With CCSD(T)//ωB97X-D3(BJ), we obtain for gaseous InH2(NHtBu) (name: (tert-butylamido)dihydridoindium) (remark: not checked against measurements) a vertical ionization energy of 8.31 eV, an AIE of 7.75 eV, an adiabatic electron affinity EA_ad of 0.41 eV and a negative-ion vertical detachment energy of 1.11 eV.

Calculations on gaseous V(NEtMe) (name: (ethylmethylamido)vanadium) with PBE0-D3(BJ)//ωB97X-D3(BJ) (remark: not checked against measurements) yield a vertical ionization energy of 6.15 eV, an AIE (cation rearranges) of 5.87 eV, an E(neutral) − E(anion) with both at the neutral equilibrium geometry of 0.34 eV, an adiabatic electron affinity EA_ad of 0.43 eV and a negative-ion vertical detachment energy of 0.47 eV.

Calculations on gaseous Zr(NH2)2(NMe2)2 (name: diamidobis(dimethylamido)zirconium) with r2SCAN-D4//ωB97X-D3(BJ) (remark: not checked against measurements) yield a vertical ionization energy of 7.17 eV and an AIE of 6.63 eV.

With CCSD(T)//ωB97X-D3(BJ), we obtain for gaseous Cr(OH) (name: hydroxochromium) (remark: not checked against measurements) a vertical ionization energy of 7.65 eV, an AIE of 7.55 eV, an E(neutral) − E(anion) with both at the neutral equilibrium geometry of 0.79 eV, an adiabatic electron affinity EA_ad of 0.81 eV and a negative-ion vertical detachment energy of 0.85 eV.

With r2SCAN-D4//ωB97X-D3(BJ), we obtain for gaseous HOF (name: hypofluorous acid) (remark: not checked against measurements) a vertical ionization energy of 12.61 eV, an AIE of 12.35 eV, an adiabatic electron affinity (anion is a weakly bound complex of fragments) of 2.85 eV and a VDE of the anionic complex of weakly interacting fragments of 4.35 eV.

With r2SCAN-D4//ωB97X-D3(BJ), we obtain for gaseous Au(PH3) (name: (phosphine)gold) (remark: not checked against measurements) a vertical ionization energy of 6.91 eV, an AIE of 6.72 eV, an E(neutral) − E(anion) with both at the neutral equilibrium geometry of 0.75 eV, an adiabatic electron affinity EA_ad of 1.40 eV and a negative-ion vertical detachment energy of 2.33 eV.

With r2SCAN-D4//ωB97X-D3(BJ), we obtain for gaseous ZnMe(SMe) (name: (methanethiolato)(methyl)zinc) (remark: not checked against measurements) a vertical ionization energy of 8.58 eV and an AIE of 8.44 eV.

With PBE0-D3(BJ)//ωB97X-D3(BJ), we obtain for gaseous TiCpBr2 (name: dibromo(cyclopentadienyl)titanium) (remark: not checked against measurements) a vertical ionization energy of 7.74 eV, an AIE of 7.65 eV, an E(neutral) − E(anion) with both at the neutral equilibrium geometry of 1.33 eV, an adiabatic electron affinity EA_ad of 1.63 eV and a negative-ion vertical detachment energy of 1.88 eV.

Calculations on gaseous NEt2 (name: diethylaminyl radical) with r2SCAN-D4//ωB97X-D3(BJ) (remark: not checked against measurements) yield a vertical ionization energy of 9.02 eV, an AIE (cation rearranges) of 5.26 eV, an E(neutral) − E(anion) with both at the neutral equilibrium geometry of 0.39 eV and a negative-ion vertical detachment energy of 0.68 eV.

With B2GP-PLYP-D3(BJ)//ωB97X-D3(BJ), we obtain for gaseous GaMe2(tBu) (name: (tert-butyl)dimethylgallium) a vertical ionization energy of 8.41 eV.

Calculations on gaseous Al(NMe2)3 (name: tris(dimethylamido)aluminium) with r2SCAN-D4//ωB97X-D3(BJ) (remark: this method's mean absolute error is over its lab check's limit) yield a vertical ionization energy of 7.12 eV.

With CCSD(T)//ωB97X-D3(BJ), we obtain for gaseous MeCH=NH (name: ethanimine) a vertical ionization energy of 10.29 eV and an AIE of 9.50 eV.